Computed values

r2SCAN meta-GGA predicts that AgHg2AlS4 (Ama2) has a CBM effective mass of 0.15 m0.
DFT-LDA predicts that ScInS3 (Cmc21, orthorhombic) (remark: doubtful) has a CBM effective mass of 0.73 m0.
DFT (PBEsol) gives ordered NaIn0.5Ga0.5Se2 (I-4, tetragonal) a CBM effective mass of 0.20 m0.
r2SCAN meta-GGA gives Cd4OSe2S (Pc, monoclinic) a CBM effective mass of 0.10 m0.
r2SCAN+D3(BJ) predicts that a sheet of In2SeS (P63mc) (4 layers) has a CBM effective mass of 0.19 m0.
DFT-LDA predicts that K2Li4SbAs (Pmm2) has a CBM effective mass of 0.25 m0.
r2SCAN meta-GGA gives Ba2PbCaSe3S (P1, triclinic) a CBM effective mass of 0.48 m0.
r2SCAN meta-GGA gives Cd2HgS2Se (Cmc21) a CBM effective mass of 0.09 m0.
r2SCAN meta-GGA predicts that CsKAl2Te4 (C2) has a CBM effective mass of 0.75 m0.
DFT-LDA gives SrCa5HfO8 (Immm, orthorhombic) a CBM effective mass of 0.67 m0.
DFT (PBEsol) predicts that B4AsP3 (P-43m, cubic) has a CBM effective mass of 0.37 m0.
HSE06+D3 gives Ba5SrS3I6 (Cm, monoclinic) (remark: doubtful) a CBM effective mass of 0.88 m0.
TASK predicts that SbAsTe3 (Pnma, orthorhombic) has a CBM effective mass of 0.17 m0.
GFN1-xTB (tight binding) gives ordered WSe1.75S0.25 (Cm, monoclinic) (remark: doubtful) a CBM effective mass of 0.72 m0.
r2SCAN meta-GGA predicts that SrCaGe (F-43m, cubic) has a CBM effective mass of 0.52 m0.
rev-vdW-DF2 gives indium(II) sulfide (Cmcm, orthorhombic) a CBM effective mass of 0.12 m0. In experiments on InS (orthorhombic, Pnnm), the electron mass is 0.4 m_e.
HLE17 gives AlSiS3 (P-31m, trigonal) a CBM effective mass of 0.35 m0.
r2SCAN meta-GGA gives Sn3PbO8 (Pm) a CBM effective mass of 0.17 m0.
r2SCAN meta-GGA predicts that Rb2OsO4 (I-42m, tetragonal) has a CBM effective mass of 3.24 m0.
optB88-vdW gives strontium hexafluorogermanate (R-3m, rhombohedral) a CBM effective mass of 0.63 m0.
BLYP predicts that ordered Li3As0.5Sb0.5 (P-6m2, hexagonal) has a CBM effective mass of 0.30 m0.
DFT (PBEsol) predicts that MgLi2SiSe3S (Cm, monoclinic) (remark: doubtful) has a CBM effective mass of 0.25 m0.
r2SCAN meta-GGA predicts that InGa4AlAs3N3 (P1, triclinic) (remark: doubtful: the gap is so narrow that the bands may be inverted) has a CBM effective mass of 0.15 m0.
TASK gives Na10AsPO8Te2 (P-4m2, tetragonal) a CBM effective mass of 0.45 m0.